Calculated properties

At the r2SCAN+rVV10 level, tetrakis(dimethylamido)hafnium adsorbed on a full inhibitor layer of dichlorodimethylsilane (bound by SiMe2Cl2 → SiC2H6* + 2 Cl*; 2.0 per nm²), less one molecule per cell, on bare tungsten(110) (cell footprint 1.48 nm²) shows a shortest distance from the molecule's H to the surface's W of 2.21 Å, a height of the precursor's Hf above the undisturbed layer's top heavy atom of 1.6 Å and a net Bader charge of the adsorbed molecule of 0.06 e.